| compound | symmetry | system | theory | adsorption energy of CO by HSE06+D4 [eV] |
|---|---|---|---|---|
| AlSb2Te2Cl4(10-1) surface | No. 2 | - | the study of adsorption in HSE06+D4 (starting from r2SCAN+rVV10's structures) | -0.29 |
| BaTbAgTe3(010) surface | No. 63 | slab: large | the study of adsorption in HSE06+D4 (starting from r2SCAN's structures) | -0.37 |
| Li2Zr6BCl15(100) surface | No. 139 | slab: large | the study of adsorption in HSE06+D4 (starting from r2SCAN+rVV10's structures) | -0.73 |
| Ag2ZnSiO4 | Pc | (010) surface | the study of adsorption in HSE06+D4 (starting from r2SCAN's structures) | -0.63 |
| Zr3PtC(100) surface | No. 62 | slab: large | the study of adsorption in HSE06+D4 (starting from r2SCAN+rVV10's structures) | -2.95 |
| ScAg2Cd | Fm-3m | (110) surface | the study of adsorption in HSE06+D4 (starting from r2SCAN's structures) | -1.77 |
| Sr2IrSi | R3m | (0001) surface | the study of adsorption in HSE06+D4 (starting from r2SCAN's structures) | -0.84 |
| LaGdO2(10-14) surface | No. 166 | - | the study of adsorption in HSE06+D4 (starting from r2SCAN's structures) | -1.19 |
| YCuAsO(102) surface | No. 129 | - | the study of adsorption in HSE06+D4 (starting from r2SCAN's structures) | -0.59 |
| Zn2TeSe(112) surface | No. 115 | - | the study of adsorption in HSE06+D4 (starting from r2SCAN+rVV10's structures) | -0.40 |
| MgZnSe2(010) surface | No. 31 | - | the study of adsorption in HSE06+D4 (starting from r2SCAN's structures) | -0.37 |
| InGaSeS(0001) surface | No. 164 | - | the study of adsorption in HSE06+D4 (starting from r2SCAN's structures) | -0.11 |
| NaBiCl4(100) surface | No. 13 | - | the study of adsorption in HSE06+D4 (starting from r2SCAN's structures) | -0.06 |
| zinc-blende CdTe(110) surface | - | - | the study of adsorption in HSE06+D4 (starting from r2SCAN+rVV10's structures) | -0.28 |
| CsC2AsH6Se2(110) surface | No. 15 | - | the study of adsorption in HSE06+D4 (starting from r2SCAN's structures) | -0.22 |
| NbW7(110) surface | No. 229 | - | the study of adsorption in HSE06+D4 (starting from r2SCAN's structures) | -2.647 |